Rh_4 on the (101) surface of α-cristobalite SiO₂ bearing 4.9 F atoms per nm², most stable 3D or vertical isomer by r²SCAN+rVV10 → shortest intracluster Rh–Rh distance 2.40 Å, shortest adsorbate–F(surface) distance 2.13 Å, q_B(cluster) 0.31 e, μ_spin(cluster), Hirshfeld 0.1 μ_B, cluster/support interaction energy with the isolated cluster kept at its adsorbed geometry (positive for attraction) 1.46 eV
a 5-atom Rh cluster on Cu(111), lowest heaped or upright form by r²SCAN+rVV10 → shortest intracluster Rh–Rh distance 2.49 Å, shortest adsorbate–Cu(surface) distance 2.48 Å, q_B(cluster) -0.28 e, μ_spin(cluster), Hirshfeld 6.1 μ_B, cluster/support interaction energy with the isolated cluster kept at its adsorbed geometry (positive for attraction) 9.09 eV
supported Rh_6 cluster on θ-TaN(0001) terminated by a complete NH layer at the next N positions, lowest-energy flat-lying configuration by GGA-PBEsol (remark: a lower flat form between the capping groups may have been missed; the program warned about an electronic state; an idealized termination; the flat form isn't level) → shortest intracluster Rh–Rh distance 2.31 Å, shortest adsorbate–H(surface) distance 2.00 Å, q_B(cluster) -0.17 e, μ_spin(cluster), Hirshfeld 4.1 μ_B, cluster/support interaction energy with the isolated cluster kept at its adsorbed geometry (positive for attraction) 1.35 eV
Rh_3 on α-Al₂O₃(0001) with 15.3 μ-OH per nm² (hydroxylated surface), most stable 3D or vertical isomer by r²SCAN+rVV10 → shortest intracluster Rh–Rh distance 2.34 Å, shortest adsorbate–H(surface) distance 2.19 Å, q_B(cluster) 0.00 e, μ_spin(cluster), Hirshfeld 4.9 μ_B, cluster/support interaction energy with the isolated cluster kept at its adsorbed geometry (positive for attraction) 2.00 eV
4-atom Rh cluster on the Ir(111) surface, lowest-energy flat-lying configuration by r²SCAN+rVV10 → shortest intracluster Rh–Rh distance 2.62 Å, shortest adsorbate–Ir(surface) distance 2.56 Å, q_B(cluster) 0.24 e, μ_spin(cluster), Hirshfeld 4.2 μ_B, cluster/support interaction energy with the isolated cluster kept at its adsorbed geometry (positive for attraction) 12.24 eV